Computed values

| Compound | Symmetry | System | Functional | Remark | Result |
|---|---|---|---|---|---|
| Mg3BN3 | P4/mmm | +1.2% uniaxial strain along [001] | PBEsol | without LO-TO splitting | top zone-centre optical mode 1731 1/cm |
| orthorhombic ordered Ga₁.₅Al₀.₅NAs | Cmm2, orthorhombic | - | LDA | - | V/N 15.8 A^3/atom |